Simulation summary

According to r2SCAN, In substituting for Cu in copper zinc tin selenide in I-42m (1 in 10) (remark: doubtful) has a substitutional energy of 0.50 eV.

At the HSE06 level, Ni substituting for Al in TiCu2Al in Fm-3m (1 in 8) shows a substitutional energy of 0.99 eV.

According to r2SCAN, In substituting for Nb in fergusonite lutetium orthoniobate (1 in 4) (remark: doubtful: it includes the strain energy of another functional's geometry) has a substitutional energy of 8.83 eV.

According to PBEsol, Pb substituting for Al (site 2 of 3) in Ti4TaAl5 in P4/mmm (1 in 20) has a substitutional energy of 1.61 eV.

According to PBEsol, Cd substituting for Tl in Li3Tl in Fm-3m (1 in 8) has a substitutional energy of 0.31 eV.

According to BEEF-vdW, In substituting for Ga in Pd5GaP in P4/mmm (1 in 4) has a substitutional energy of 0.06 eV.

According to r2SCAN, Cd substituting for Nb (site 1 of 3) in BaNb7O9 in P4/mmm (1 in 14) has a substitutional energy of 2.78 eV.

According to HSE06, Hf substituting for Bi in BiRhF6 in R-3 (1 in 4) (remark: doubtful: it includes the strain energy of another functional's geometry) has a substitutional energy of -5.73 eV.

According to PBEsol, Ru substituting for Co in CoPtNi2Al2 in P4mm (1 in 4) has a substitutional energy of 0.25 eV.

At the r2SCAN level, Ba substituting for La in LaAu3As2 in P-1 (1 in 4) (remark: doubtful: it includes the strain energy of another functional's geometry) shows a substitutional energy of 0.72 eV.

According to N12, Pt substituting for Pd in Pd6S in P-31c (1 in 36) (remark: doubtful: it includes the strain energy of another functional's geometry) has a substitutional energy of 0.15 eV.

At the PBEsol level, Cl substituting for O (1-fold site) in SrFeCr2O8 in P-3 (1 in 24) (remark: doubtful) shows a substitutional energy of 1.02 eV.

At the PBEsol level, F substituting for O (site 6 of 12) in γ-cupric molybdate (1 in 24) (remark: doubtful) shows a substitutional energy of -1.12 eV.

At the r2SCAN+D3(BJ)-ATM level, Cu substituting for Mg (site 2 of 2) in MgHgS2 in Cm (1 in 8) (remark: doubtful: it includes the strain energy of another functional's geometry) shows a substitutional energy of 3.39 eV.

According to MACE-MPA-0 (machine-learned potential), Mg substituting for In (site 3 of 6) in In6AlAs4Sb3 in Cm (1 in 18) has a substitutional energy of -0.51 eV.

According to optB86b-vdW, Au substituting for Pd in MgHfPd2 in P6_3/mmc (1 in 16) (remark: doubtful: it includes the strain energy of another functional's geometry) has a substitutional energy of 0.23 eV.

According to r2SCAN, Te substituting for W in tetragonal WO3 in P4/ncc (1 in 8) has a substitutional energy of 6.26 eV.

According to r2SCAN+SOC, Hf substituting for Zr (site 2 of 2) in Zr2Ta2WC5 in Cm (1 in 6) (remark: doubtful: it includes the strain energy of another functional's geometry) has a substitutional energy of -0.12 eV.

According to r2SCAN+D3(BJ), Y substituting for Ca (18-fold site) in Ca3Mg7In4 in P-1 (1 in 6) has a substitutional energy of -0.19 eV.

At the PET-OMAD-S (machine-learned potential) level, Se substituting for As in InAl3AsSb3 in P1 (1 in 4) shows a substitutional energy of -0.25 eV.

At the r2SCAN+D3(BJ) level, Cl substituting for O (site 1 of 3) in Ba2CuSi2O7 in P-42_1m (1 in 28) (remark: doubtful: it includes the strain energy of another functional's geometry) shows a substitutional energy of 4.05 eV.

At the r2SCAN+D3(BJ)-ATM level, Ru substituting for Ir in TaIr2Cu in I4/mmm (1 in 16) shows a substitutional energy of 0.88 eV.

At the r2SCAN level, Mn substituting for Al in Ga2AlN3 in Cc (1 in 6) shows a substitutional energy of 3.34 eV.

According to HSE06, Ga substituting for Zn in AgCuZnGeTe4 in I-4 (1 in 5) (remark: doubtful: it includes the strain energy of another functional's geometry) has a substitutional energy of 0.70 eV.

According to r2SCAN, As substituting for S in LiLuS2 in R-3m (1 in 14) has a substitutional energy of 3.46 eV.

According to PBEsol, Y substituting for Ru in RuB2 in Pmmn (1 in 8) has a substitutional energy of 3.10 eV.

At the r2SCAN level, Rb substituting for Sr (6-fold site) in strontium oxyorthosilicate in P4/ncc (1 in 12) shows a substitutional energy of 4.65 eV.

At the PBEsol level, Au substituting for Pt in ZrTi2PtSi4 in Pm (1 in 4) shows a substitutional energy of 1.27 eV.

According to r2SCAN, La substituting for Nb in WC-type niobium(III) nitride (1 in 18) has a substitutional energy of 3.94 eV.

At the r2SCAN level, P substituting for Se in Sc2Se in P-3m1 (1 in 9) shows a substitutional energy of 0.43 eV.

According to r2SCAN+rVV10, Pt substituting for Pd (9-fold site) in CaPd4Ga6 in P-6m2 (1 in 12) has a substitutional energy of -0.42 eV.

At the TM level, Os substituting for Fe (site 1 of 3) in Fe4OF7 in Imm2 (1 in 12) (remark: doubtful: it includes the strain energy of another functional's geometry) shows a substitutional energy of 4.57 eV.